With PBE0-D3(BJ)/SMD//B3LYP-D4 with 12 explicit outer waters, we obtain for the aqueous half-reaction [Cu(CO3)(H2O)4] + e⁻ ⇌ [Cu(CO3)(H2O)]⁻ + 3 H2O (ligand, in any protonation state: carbonate) (remark: the method's mean absolute error on like measurements is 0.19 V) a standard reduction potential vs SHE of 0.01 V. With rev-vdW-DF2, we obtain for the *NH3 + *O → *NH2 + *OH step over N-terminated ε-phase TaN(10-11) a N-H distance in the transition state (breaking bond) of 1.47 Å, a H-O distance in the transition state (forming bond) of 1.16 Å, a magnitude of the transition state's imaginary frequency (rigid slab) of 967 cm-1, a net Bader charge on the adsorbate in the transition state of -1.19 e and a zero-point correction to the forward barrier of -0.16 eV. Calculations on Sr on In's site in bixbyite In2O3 (space group Ia-3) (S6-symmetric In site, charge -1, no free-carrier scattering) with PBEsol (partly with r²SCAN force constants) + T-matrix and Boltzmann transport (remark: the same calculation in r2SCAN missed its lab check on dopants that give free carriers; the defect's scattering is probably a little low) yield a threshold defect concentration (lowering the lattice thermal conductivity at 300 K by 10%) of 1.2e+20 cm⁻³. Calculations on the reaction GeCl4 → GeCl3* + Cl* on bare Si(100), with buckled dimers (p(2×2)) (1.18 nm² cell, gas at 10 Pa) with transition-state theory on rev-vdW-DF2//r²SCAN+rVV10 (remark: this method missed its lab check on sticking probabilities; a lower path may exist; a lower, reacted state exists) yield a Arrhenius activation energy of the reaction from the adsorbed state (250 °C) of 0.09 eV, a log10 of the rate constant of the reaction from the adsorbed state in s⁻¹ (250 °C) of 11.5, a log10 of the reverse rate constant in s⁻¹ (250 °C) of -13.4 and a log10 of the reaction probability per collision (250 °C) of -0.9. Calculations on an O atom (bonded to 1 In, 1 Ga and 1 Zn; 3.08 Å from the defect) at interstitial H (charge +1; as a hydroxyl; nearest metals In at 2.5 Å, In at 2.7 Å, Ga at 3.0 Å, In at 3.2 Å and In at 3.3 Å) in amorphous In-Ga-Zn oxide (In:Ga:Zn = 1:4:1) with r²SCAN (remark: such values missed their lab check; a learned potential made the glass) yield a quadrupole coupling C_Q of ¹⁷O of 5.25 MHz and a field-gradient asymmetry η of 0.58. With rev-vdW-DF2, we obtain for CH2C(O)CHCHCHCH adsorbed on Rh(111) a shortest bond from adsorbate C to surface Rh of 2.04 Å, a shortest bond from adsorbate O to surface Rh of 2.09 Å, a longest C-C bond length within the adsorbate of 1.47 Å and a C-O bond length within the adsorbate of 1.33 Å. Calculations on a surface Mo atom (bonded to 10 Mo, and to Cl of the adsorbate; level with the adsorbate-free surface's top heavy atom; one of 5 alike) beside the adsorbed product of the step SiCl4 → SiCl3* + Cl* on adsorbate-free Mo(110) (θ = 0.89 nm⁻²) with r²SCAN+rVV10 (remark: the product may have lower forms) yield a shortest bond length Mo-Mo of 2.64 Å, a longest bond length Mo-Mo of 3.14 Å and a bond length Mo-Cl (to the adsorbate) of 2.57 Å. Calculations on (CH3)2NNH2* dissociation to CH3N(CH2)NH2* and H* on the Mo/N termination of β-Mo2N(001) with r²SCAN+rVV10//rev-vdW-DF2 (remark: the same calculation in rev-vdW-DF2 missed its lab check) yield an activation barrier from the adsorbed reactant of 0.68 eV and an energy of the transition state relative to the gas-phase reactant of -1.35 eV. Calculations on N on O's site in amorphous In-Ga-Zn oxide (In:Ga:Zn = 5:1:6) (at an O site originally bonded to In at 2.14 Å, In at 2.20 Å, In at 2.21 Å) with DD-PBE0 (remark: a learned potential made the glass; not checked against measurements, and a related check on crystals missed; one site in one model) yield a reaction energy of filling the O vacancy (negative if favourable) (from ½N2, charge 0 when empty and -1 when filled, Fermi level at the conduction band minimum) of 1.44 eV and a reaction energy of filling the O vacancy (negative if favourable) (from ½N2, charge +2 when empty and -1 when filled, Fermi level at the conduction band minimum) of 1.15 eV. With r²SCAN with HSE06 band edges, we obtain for Na(Ga) in zinc blende gallium monophosphide (space group F-43m, #216) (at the chemical-potential limit giving the lowest formation energy, Δμ(Na) = -0.58 eV, Δμ(Ga) = -0.61 eV (elemental references)) (remark: not converged with the cell's size; not checked against measurements) a formation energy with Fermi level at valence band top (charge +2) of 4.05 eV. With RPBE on rescaled r²SCAN geometries, we obtain for an isolated 3.04 nm thick (110) slab of cubic nickel monoaluminide (NiAl) (space group Pm-3m, #221) (thickness: 15 atomic layers, adsorbate: H (ordered, top side only), coverage: 8.6 atoms/nm²) a density of states at the Fermi level (per atom of the conductor) of 0.427 states/(eV atom). Calculations on B substituting for Si at the coincidence interface of C54 TiSi2(001) with Ti-terminated TiN(111) (substituting on the most open Si site, one solute atom per 1.38 nm², matched at 7:19 surface cells, rotated by 4.2°, TiN strained by -3.1% and -3.6%, with a the shortest axis and c the longest) with r²SCAN (remark: not checked against measurements; an idealized interface, with no sites tried inside the TiN; the host has moments that may be an artifact; the interface was relaxed in a higher electronic state; the solute relaxes over 1 Å off that site) yield a segregation energy from a substitutional site in bulk TiSi2 (negative if bound) of -0.36 eV. With LDA, we obtain for wurtzite Al0.75Sc0.25N with Ga on 8.33% of the cation sites ((0001) film at 0% biaxial strain, one quasi-random Al32Sc12Ga4N48 cell, uniform polarization reversal through the layered hexagonal structure) a spontaneous polarization (half the charge switched along c) of 118.4 μC/cm². With HSE06, we obtain for Fe(Al) in cubic aluminium antimonide (AlSb) (space group F-43m, #216) a distance from the Fe atom to its nearest neighbour, Sb (charge 0) of 2.64 Å, a displacement of the Fe atom from the lattice site (charge 0) of 0.04 Å, a distance from the Fe atom to its nearest neighbour, Sb (charge -1) of 2.65 Å and a displacement of the Fe atom from the lattice site (charge -1) of 0.05 Å. Calculations on an inhibitor layer of ethanol (bound by EtOH → C2H5O* + H*, opening a bond of the surface) on methylated amorphous SiO2 with 2.8 Si-CH3/nm² and 1.4 OH/nm² (model of SiOCH) (inhibitor coverage 0.7 nm⁻² (molecules), 1.45 nm² cell) with r²SCAN+rVV10 (remark: one patch of a glass that a learned potential made; sensitive to the site; the slab may have a lower form; this layer may not form) yield a fraction of the surface covered by the molecules' van der Waals spheres of 0.15, a diameter of the widest opening of 10.2 Å and a mean height of the molecules' top atoms above the surface of 1.9 Å. With rev-vdW-DF2, we obtain for orthorhombic palladium difluoride (PdF2) (space group Pbca, #61) (remark: open d shells are described poorly without a U) a highest phonon frequency, without LO-TO splitting of 375 cm-1, a zero-point energy of 0.042 eV/atom and a vibrational entropy at 298 K per mole of formula units of 81.2 J/(mol K). With r²SCAN, we obtain for an O atom (bonded to 3 In and 1 Zn; 3.67 Å from the defect) at an O vacancy (charge +2; the missing O was bonded to 1 In, 1 Ga and 1 Zn; nearest metals In at 2.4 Å, Zn at 2.5 Å, Ga at 3.0 Å, Ga at 3.4 Å and Zn at 3.8 Å) in low-density a-InGaZnO4 (ρ = 4.75 g/cm³) (remark: not checked against measurements; a learned potential made the glass; includes a lasting rearrangement of the glass; without the cell's charged background, about 0.2 eV higher per unit of positive charge; with the core hole its sign may differ) an initial-state O 1s binding-energy shift (relative to its element's mean in the defect-free film) of -0.12 eV and an initial-state O 1s binding-energy shift (relative to the same atom without the defect) of -0.12 eV. With detailed balance with unit sticking on optB88-vdW//rev-vdW-DF2, we obtain for adsorbed C2H2 on Si/Ti-terminated Ti5Si3(0001) (remark: the same calculation in rev-vdW-DF2 missed its lab check on binding energies; the program warned about an electronic state) a log10 of the desorption rate constant in s⁻¹ (200 °C) of -27.4, a log10 of the desorption rate constant in s⁻¹ (300 °C) of -19.6 and a log10 of the desorption rate constant in s⁻¹ (400 °C) of -14.2. Calculations on a surface Hf atom (bonded to 6 O; 0.8 Å below the adsorbate-free surface's top heavy atom) beside intact adsorbed pyridine on bare monoclinic HfO2(001) (coverage 0.95 per nm²) with HSE06 ΔSCF on r²SCAN+rVV10 geometries (remark: its lab check passed, but had no case like this; the surface is metastable, as it has a lower form; its calibration, in a metal, may not carry over; a bond of the surface opens; less sure for a transition metal in a compound) yield a core-level Hf 4f7/2 binding energy (from the vacuum level of the adsorbate-free surface, calibrated to one measured line) of 21.89 eV. Calculations on the gas-phase reaction ZnMe(dmae) → ZnMe + dmae (dmae: 2-dimethylaminoethoxo) with r²SCAN-D4//PBE0-D3(BJ) (remark: not checked against measurements) yield a bond dissociation enthalpy at 298 K of 370.5 kJ/mol. Calculations on the transition state for diffusion of N into the Si-terminated C54-TiSi2(111) surface (axes a < b < c, 1.5 N atoms/nm², between its most stable site on the surface and that up to 2.15 Å deep) with rev-vdW-DF2 (remark: the clean surface is partly reconstructed) yield a vibrational frequency of N in the fixed host (lower of two modes across the path) of 381 cm⁻¹ and a vibrational frequency of N in the fixed host (higher of two modes across the path) of 603 cm⁻¹. Calculations on perovskite SrTiO3 with 1 La for Sr and 1 Al for Ti in 4 formula units (lowest arrangement found, (110) film at -2% biaxial strain, space group Pm, pseudocubic axes a ≤ b) with PBEsol on r²SCAN+rVV10 geometries (remark: this method missed its lab check; for one orientation of the dopants; its symmetry isn't settled) yield an optical permittivity along a of 5.73, an optical permittivity along b of 5.73 and an optical permittivity along c of 5.68. With transition-state theory on rev-vdW-DF2//r²SCAN+rVV10, we obtain for the etch step (*N)2(*NH)SiH + HF(g) + H2O(g) → (*N)2(*NH)SiF + H2(g) + H2O(g) (HF replacing H, with H2O as the proton's relay) on (0001) surface of β-Si3N4 terminated by NH2 (6.0 nm⁻²) and NH (6.0 nm⁻²) (lateral cell size: 1.50 nm²) (remark: r2SCAN+rVV10 missed its lab check on barriers; a higher saddle may lie on the way) a log10 of the rate constant of crossing the barrier in s⁻¹ (from the adsorbed state, 25 °C) of -17.2, a log10 of the rate constant of crossing the barrier in s⁻¹ (from the adsorbed state, 250 °C) of -4.4 and a log10 of the rate constant of crossing the barrier in s⁻¹ (from the adsorbed state, 600 °C) of 2.4. Calculations on a Zn atom (bonded to 4 O; 3.82 Å from the defect) at an O vacancy holding two H (charge 0; as two H on metals; the missing O was bonded to 2 In and 2 Zn; nearest metals Zn at 1.9 Å, Zn at 2.3 Å, In at 2.4 Å, In at 2.6 Å and Zn at 2.7 Å) in amorphous In-Zn mixed oxide with a molar In-to-Zn ratio of 1:3 with r²SCAN (remark: such values missed their lab check; a learned potential made the glass; includes a lasting rearrangement of the glass) yield a quadrupole coupling C_Q of ⁶⁷Zn of 16.5 MHz and a field-gradient asymmetry η of 0.48. With r²SCAN+rVV10 on rev-vdW-DF2 geometries, we obtain for an ordered monolayer of the carboxylic acid C13H26O2 (R-COOH → RCOO* + H*, R = dodecyl, H* on a surface anion) on clean Cu2O(111) surface (packing density 4.84 molecules/nm², 3 per supercell) (remark: this kind of calculation missed its lab check; such changes were mostly too negative; a non-stoichiometric surface may be more stable; not every molecule is bonded to the surface; protons moved, so the layer isn't quite the equation's product; includes a rearrangement of the surface) a change in work function on coating (the step in the vacuum level, with no band bending) of -1.57 eV. With ωB97M-V//ωB97X-D3(BJ), we obtain for Al⁺ formation from Al(NH2)⁺ via NH2 loss in the gas phase (remark: not checked against measurements) a dissociation energy at 0 K of 1.61 eV. Calculations on the V–Br pair (neutral atoms, isolated) (most stable electronic state found, E = 0 for the dissociated atoms) with scalar-relativistic r²SCAN (remark: not checked against measurements) yield an interaction energy (0.6 Å apart) of 762.4 eV, an interaction energy (0.7 Å apart) of 467.3 eV and an interaction energy (0.8 Å apart) of 293.5 eV. With RPBE//rev-vdW-DF2, we obtain for the decomposition of surface-bound CH2CC to surface-bound CHCC and hydrogen adatom on Cu(111) (remark: not checked against measurements) a reaction energy (each species adsorbed separately) of 0.87 eV. With LDA, we obtain for wurtzite-structure GaN containing 16.7 at.% magnesium and 16.7 at.% silicon relative to total cations (zero external stress, single Ga32Mg8Si8N48 SQS cell, lowest-lying free (unconstrained) switching path found, 48-f.u. cell) (remark: not checked against measurements) a switching barrier of 104.7 meV per formula unit. Calculations on the aqueous reaction H3PO4 + Zn(OH)(OGa(OH)2(H2O))(H2O)2 → P(O)(OH)2(OGa(OH)2(H2O)) + Zn(OH)2(H2O)2 (1 molar in pure water, molecules treated as undissociated, explicit solvent omitted) with LC-ωPBE-D3(BJ)/SMD//B3LYP-D4 (remark: checked against only a few measurements) yield a Gibbs energy of reaction at 25 °C of 28.9 kJ/mol. Calculations on substitutional Al on the Pt sublattice paired with a single Pt vacancy in cubic platinum dialuminide (PtAl2) (space group Fm-3m, #225) with GGA-PBEsol (remark: the same calculation in r2SCAN missed its lab check on diffusion in compounds; a lower path may exist) yield a migration barrier of 2.17 eV and an activation energy of diffusion, formation plus migration (stoichiometric crystal at 300 °C) of 4.93 eV. Calculations on the reaction CH3C(C)CHC* + O* → CH2C(C)CHC* + OH* on the Ru(0001) surface with RPBE//rev-vdW-DF2 (remark: not checked against measurements) yield a reaction energy (each species adsorbed separately) of 0.83 eV.